First-principles data

DFT (LDA) predicts that the titanium vanadium phosphide TiVP2 (Imm2, No. 44) (+1.6% biaxial strain in the (010) plane) (remark: doubtful: the smearing may have much effect on the result) has a density of electronic states g(E) within roughly 0.2 eV on either side of the Fermi level of 0.920 states/eV per atom, an average electron speed at the Fermi level of 1.863 10⁵ m/s and a maximum spin magnetic moment on a single atom of 0.000 Bohr magnetons.

MACE-MPA-0 (machine-learned potential) predicts that intermetallic AgCu2Ga (F-43m, No. 216) (on the lattice of AgCu2Al) (remark: without LO-TO splitting) has a highest-frequency Γ mode without LO–TO splitting of 182 1/cm.

DFT (PBEsol) predicts that a sheet of Bi4Sb2Te9 (+1% biaxial strain in its plane) has a conduction band minimum below the vacuum level of 4.55 eV.

DFT (r2SCAN) predicts that MgP2Mo2O10 (P1, No. 1) (remark: doubtful: it includes the strain energy of another functional's geometry) has an E_f of -2.40 eV per atom.

WC+SOC predicts that diamond-cubic germanium has a calculated electronic band gap of 0.00 eV.

PBEsol+U gives the lutetium gallium aluminum oxide LuGaAl2O6 (Cm, No. 8) a me* of 0.35 m_0.

MACE-MPA-0 (machine-learned potential) predicts that the barium hafnium oxide BaHf3O6 (P4/mmm, No. 123) has a lowest Γ-point phonon frequency excluding acoustic modes (imaginary reported as negative) of -229.8 1/cm.

PBEsol+D3 gives zinc-blende boron phosphide (F-43m, No. 216) a polycrystalline shear modulus in the Voigt-Reuss-Hill approximation of 159.4 GPa, a Hill Young's modulus EH of 360.4 GPa, a stiffness matrix element C11 of 333.7 GPa, a stiffness matrix element C12 of 77.12 GPa and a stiffness matrix element C44 of 184.2 GPa. Experiment gives it a shear modulus of 136 GPa, a Young's modulus of 324 GPa, a C11 of 315 GPa (zincblende), a C12 of 100 GPa (293 K) and a C44 of 160 GPa (zincblende, 298 K, Brillouin scattering).